Formula, System, Functional, Remark, Result
a-Si₃N₄ surface bearing 4.3 NH₂ groups and 4.3 NH groups per nm², "reaction N-H* + Ti(NMe2)4 → N-Ti(NMe2)3* + HNMe2 (Ti(NMe2)4 = tetrakis(dimethylamido)titanium) at a full inhibitor layer of acetic acid (bound by AcOH + NH2* → C2H3O2* + NH3; 4.3 per nm²), simulation cell cross-section 1.16 nm²", r2SCAN+rVV10, one patch of a glass that a learned potential made; the slab has a lower form, "TS H···N distance, shorter reacting contact 1.31 Å; longer reacting H-N distance at the transition state 1.32 Å; TS Ti···N distance, shorter reacting contact 2.18 Å; longer reacting Ti-N distance at the transition state 3.77 Å"
amorphous HfO₂ with 6.7 OH/nm², "reaction O-H* + HfCp(NMe2)3 → O-Hf(C5H5)(NMe2)2* + HNMe2 (HfCp(NMe2)3 = (cyclopentadienyl)tris(dimethylamido)hafnium) at a full inhibitor layer of aniline (bound by aniline + OH* → C6H6N* + H2O; 4.2 per nm²), less one molecule per cell,, simulation cell cross-section 1.19 nm²", r2SCAN+rVV10, "a surface atom is drawn up, over an unknown barrier; an unconfirmed saddle; one patch of a glass that a learned potential made", reacting H-N distance at the transition state 1.06 Å; reacting Hf-O distance at the transition state 3.18 Å; reacting O-H distance at the transition state 1.59 Å; reacting Hf-N distance at the transition state 2.32 Å
bare TiN(100), "reaction RuCp2 → C10H9Ru* + H* (by C-H scission, with the H going to the surface's N; RuCp2 = bis(cyclopentadienyl)ruthenium) at a full inhibitor layer of trimethoxy(propyl)silane (bound by Si(nPr)(OMe)3 → SiC5H13O2* + CH3O*; 1.7 per nm²), less one molecule per cell,, 1.78 nm² cell", r2SCAN+rVV10, -, reacting H-N distance at the transition state 1.27 Å; reacting C-H distance at the transition state 1.51 Å; reacting C-Ti distance at the transition state 2.33 Å